1. Pb2SnSTeSe in Cmcm: LAK (remark: doubtful: it includes the strain energy of another functional's geometry) energy of mixing from Pb2SnSSe2 and Pb2SnSTe2 in the I4/mmm structure 7.282 meV/atom